{"compound": "intermetallic Y2RuPdAl4", "space_group": "Amm2", "method": "DFT-r2SCAN", "ρλ along the worst axis [×10⁻¹⁶ Ω m²]": 20.8}
{"compound": "intermetallic SrYAg2", "space_group": "Amm2", "method": "DFT-r2SCAN", "bare plasma frequency ω_pl [eV]": 3.54, "rms band velocity at the Fermi level [×10⁵ m/s]": 4.74, "ρλ [×10⁻¹⁶ Ω m²]": 20.3, "ω_p,min [eV]": 3.05, "plasma frequency along the direction where it is highest [eV]": 3.91, "ρλ along the most favorable axis [×10⁻¹⁶ Ω m²]": 17.1}